First-principles data

adsorption structure of PCl3 on unterminated cubic TaN(100), distorted, coverage 0.65 per nm², reacted: split into P (on N and Ta) and 3 × Cl (on Ta), 3 P-Cl bonds opened | r2SCAN+rVV10 (remark: the thin slab distorts; the surface is metastable, as it has a lower form) | net Bader charge on the adsorbate's original atoms: -1.81 e | work function change on adsorption: 1.31 eV